Q: What does ωB97M(2) with measured sublimation enthalpies give for the reaction Ir(acac)3(g) + 9/2 CH3CH2OH(g) → Ir(s) + 21/2 CH3CHO(g) + 3/2 C2H4(g) (acac: acetylacetonate) (remark: the same calculation in ωB97M-V missed its lab check)?
A: The ΔH_298K for the reaction is 5.36 eV.